Simulation summary

[r²SCAN] Zr5ZnSn1.5Sb1.5 (P63/mcm, no. 193), randomly mixed alloy: alloy mixing energy E_mix = -10.2 meV/atom, Ω (regular solution model) = -0.122 eV per shared site, mass density = 7.70 g/cm3, volume in excess of the Vegard's law prediction = -0.1 %
[r2SCAN+rVV10] C12H12BN8Tl(100) slab (P-1, no. 2), terminated by Tl over H: surface LUMO depth below the bulk conduction band minimum = 0.53 eV, directionally averaged tensile surface stress = 0.2 N/m
[r2SCAN+rVV10 with HSE06 band edges] ordered Mg0.75Cd0.25Te (P-4m2, no. 115), Te antisite on the Cd site: (+2/+1) CTL above the VBM = 0.35 eV, (+2/+1) CTL below the CBM = 2.43 eV, (+1/0) CTL above the VBM = 0.79 eV, (+1/0) CTL below the CBM = 1.98 eV, (0/-1) CTL above the VBM = 1.71 eV, (0/-1) CTL below the CBM = 1.07 eV
[r2SCAN+rVV10 with HSE06 band edges] MgCdTe2 (Pmn21), Cd on Te's site, site 2a at 0 0.08 0.37, in the growth that favours it most (remark: further charges may be stable): E_f(q = +2, EF = E_VBM) = 0.57 eV, E_f(q = +1, EF = E_VBM) = 1.78 eV, E_f(q = 0, EF = E_VBM) = 2.96 eV, E_f(q = -1, EF = E_VBM) = 4.95 eV, E_f(q = -2, EF = E_VBM) = 7.71 eV